Ca3SeO6 (space group R-3) was studied in r2SCAN, where its average vibrational frequency of the calcium atoms equals 243 cm⁻¹, its average vibrational frequency of the selenium atoms equals 320 cm⁻¹ and its average vibrational frequency of the oxygen atoms equals 438 cm⁻¹. Within r²SCAN+rVV10, CO2 (space group P42/mnm) is found to have an average vibrational frequency of the carbon atoms of 923 cm⁻¹ and an average vibrational frequency of the oxygen atoms of 470 cm⁻¹. Cs2ThCl6 (space group P-3m1) was studied in r²SCAN+rVV10, where its average vibrational frequency of the cesium atoms equals 50 cm⁻¹, its average vibrational frequency of the thorium atoms equals 102 cm⁻¹ and its average vibrational frequency of the chlorine atoms equals 142 cm⁻¹. Within r2SCAN, Gd2WO6 (space group P2/c) is found to have an average vibrational frequency of the gadolinium atoms of 137 cm⁻¹, an average vibrational frequency of the tungsten atoms of 198 cm⁻¹ and an average vibrational frequency of the oxygen atoms of 443 cm⁻¹. LaGaTeO6 (space group P-31c) was studied in r2SCAN, where its average vibrational frequency of the lanthanum atoms equals 119 cm⁻¹, its average vibrational frequency of the gallium atoms equals 237 cm⁻¹, its average vibrational frequency of the tellurium atoms equals 262 cm⁻¹ and its average vibrational frequency of the oxygen atoms equals 453 cm⁻¹. USb (space group Pm-3m) was studied in r²SCAN+rVV10, where its centroid of the phonon DOS equals 97 cm⁻¹, its Debye temperature θD from the average phonon frequency equals 186 K, its largest gap in the vibrational density of states (VDOS) equals 0 cm⁻¹, its zero-point vibrational energy equals 18.0 meV atom⁻¹ and its constant-volume specific heat (Cv, 298 K) equals 0.136 kJ/(kg K). Sc9In3N2 (space group P-3m1) was studied in r2SCAN, where its average vibrational frequency of the scandium atoms equals 195 cm⁻¹, its average vibrational frequency of the indium atoms equals 115 cm⁻¹ and its average vibrational frequency of the nitrogen atoms equals 419 cm⁻¹. Within r2SCAN, BaGa2B2O7 (space group Cmcm) is found to have an average vibrational frequency of the barium atoms of 100 cm⁻¹, an average vibrational frequency of the gallium atoms of 250 cm⁻¹, an average vibrational frequency of the boron atoms of 901 cm⁻¹ and an average vibrational frequency of the oxygen atoms of 502 cm⁻¹.